Computed values

r2SCAN+rVV10 predicts that the (100) face of Y$_{2}$Ge$_{5}$ (#59) (7.8 Å film) has a WF of 3.70 eV.